SevenNet-0 (machine-learned potential) gives a neutral Si vacancy in FeSi-type RuSi (P213) (32-atom cell, Si-rich) an E_f of 1.7 eV. MACE-MPA-0 (machine-learned potential) gives a neutral Se vacancy in 1T-TiSe2 (P-3m1) (27-atom cell, Se-rich) (remark: doubtful: it includes the strain energy of another functional's geometry) an E_f of 1.5 eV. PBE+D3(BJ) gives a 2D sheet of β-gallium selenide (1 layer thick) a cleavage energy of 0.3 J/m2. WC gives a neutral Ta vacancy defect (Va_Ta) (site 2 of 2) in O₈Ta₃V (Cmmm, orthorhombic) (24 atoms per supercell, pure elements as reference) (remark: doubtful: it includes the strain energy of another functional's geometry) an E_f of 3.5 eV. r²SCAN+SOC predicts that neutral interstitial N (Nᵢ) in ditungsten boride (I4/mcm, tetragonal) (24-atom supercell) has a N(E) within ~0.4 eV of EF of 0.463 states/eV per atom. DFT (LDA) predicts that the (100) surface of HfTiGeSi3 (C2) (6.4 Å film) has an electron work function of 4.4 eV. DFT (LDA) gives AlGa₂In₃N₆ (P3m1, trigonal) a calculated largest eigenvalue gap in the neighborhood of the Fermi level of 0.485 eV and a calculated gap between the highest occupied and lowest unoccupied levels of 0.485 eV. DFT-PBE predicts that neutral interstitial F (Fᵢ) in HfO₈Zr₃ (I-42m, tetragonal) (24 atoms per supercell, pure elements as reference) has an E_f of 0.7 eV. DFT-PBE predicts that titanium diantimonide (101) (I4/mcm, tetragonal) (film 8.8 angstroms in thickness) has a N(E) within ~0.2 eV of EF of 0.698 states/eV per atom. DFT-r2SCAN gives As₂Cd₂Eu (0001) (P-3m1, trigonal) (film 21.3 angstroms in thickness) a total magnetic moment per atom of 1.4 μB per atom. MACE-MPA-0 (machine-learned potential) predicts that zinc-blende ZnS (110) (film 9.5 angstroms in thickness) has a surface energy of 0.4 J/m2. MACE-MPA-0 (machine-learned potential) gives AlAs₃GaIn (010) (Imm2, orthorhombic) (film 8.2 angstroms in thickness) a surface energy of 0.5 J/m2. DFT-r2SCAN gives the (0001) surface of CoNi2 (P-3m1) (18.0 Å film) an electron work function of 4.7 eV. DFT-PBE gives the (11-20) surface of Cd4SeTe3 (R3m) (6.9 Å film) an avg. NN distance rNN of 2.754 angstrom, a slab thickness between the outermost nuclei of 5.109 angstrom and a minimum distance between any two atoms of 2.620 angstrom. DFT (LDA) gives the (101) surface of θ-Al2Cu (I4/mcm) (11.3 Å film) a N(E) within ~0.2 eV of EF of 0.380 states/eV per atom. DFT-PBEsol predicts that Li₅NaP₂ (11-20) (P3m1, trigonal) (film 10.8 angstroms in thickness) has an avg. NN distance rNN of 2.514 angstrom, a slab thickness between the outermost nuclei of 10.99 angstrom and a minimum distance between any two atoms of 2.370 angstrom.